Calculated properties

According to r²SCAN+D3(BJ), cadmium monoxide (#194) has a ΔE relative to the B1 phase of 70.69 meV atom⁻¹.
At the RPA@r²SCAN level, zincblende magnesium monoxide shows a ΔE relative to the B1 phase of 154.7 meV atom⁻¹.
At the OFR2 level, CsCl-type calcia shows a ΔE relative to the B1 phase of 466.6 meV atom⁻¹.
At the RPA@PBEsol level, titanium(III) nitride (#194) (remark: doubtful: it includes the strain energy of another functional's geometry) shows a ΔE relative to the B1 phase of 180.8 meV atom⁻¹.
At the HSE06 level, strontium monoxide (#194) (initial space group P63/mmc) (remark: doubtful: it includes the strain energy of another functional's geometry) shows a ΔE relative to the B1 phase of 63.69 meV atom⁻¹.
According to r2SCAN, strontium monotelluride (#194) has a ΔE relative to the B1 phase of 63.38 meV atom⁻¹.